First-principles data

Calculations on copper gallium disulfide (Pmn2<sub>1</sub>) with PBE+D3(BJ) yield a N(E) within ~0.4 eV of E<sub>F</sub> of 0.051 states/eV per atom.

Calculations on Sn on the Ta site in TiTaNbC<sub>3</sub> (titanium tantalum niobium carbide) (P3m1) (1 out of 4) with GGA-PBE yield a N(E) within ~0.4 eV of E<sub>F</sub> of 0.298 states/eV per atom.

Calculations on HfZr<sub>3</sub>N<sub>4</sub> (hafnium zirconium nitride) (Pm-3m) with GGA-PBEsol yield a N(E) within ~0.4 eV of E<sub>F</sub> of 0.330 states/eV per atom.

Calculations on Pb on the Al site in Ga<sub>2</sub>AlPSb<sub>2</sub> (P3m1) (1 out of 4) with revPBE+D3 yield a N(E) within ~0.4 eV of E<sub>F</sub> of 0.123 states/eV per atom.